First-principles data

Q: What does r2SCAN+U give for CaMo3(BO3)4 (C2)?
A: The occupation n_4d per Mo atom is 3.9, the Mo 4d-band center vs. VBM (occupied states) is -3.21 eV, the occupation n_2p per B atom is 1.0, the B 2p-band center vs. VBM (occupied states) is -6.13 eV, the occupation n_2p per O atom is 5.0 and the O 2p-band center vs. VBM (occupied states) is -4.55 eV.

Task: estimate the r2SCAN+U result for Cr2P3TeO12 (Cc).
Answer: occupation n_5p per Te atom 2.3, Te 5p-band center vs. VBM (occupied states) -4.06 eV, occupation n_2p per O atom 5.0 and O 2p-band center vs. VBM (occupied states) -4.31 eV

Task: estimate the r2SCAN result for Eu3Ga2P4 (C2/c).
Answer: occupation n_5d per Eu atom 1.4, occupation n_4f per Eu atom 6.9, centroid of the occupied Eu 4f PDOS (E_F = 0) -0.41 eV, occupation n_4s per Ga atom 1.0, centroid of the occupied Ga 4s PDOS (E_F = 0) -8.32 eV and occupation n_4p per Ga atom 1.8

Q: What does r2SCAN give for Zr5Ge2Te2 (Cmce)?
A: The occupation n_4d per Zr atom is 3.3, the centroid of the occupied Zr 4d PDOS (E_F = 0) is -2.25 eV, the occupation n_4s per Ge atom is 1.3, the centroid of the occupied Ge 4s PDOS (E_F = 0) is -9.41 eV, the occupation n_4p per Ge atom is 3.0 and the centroid of the occupied Ge 4p PDOS (E_F = 0) is -3.35 eV.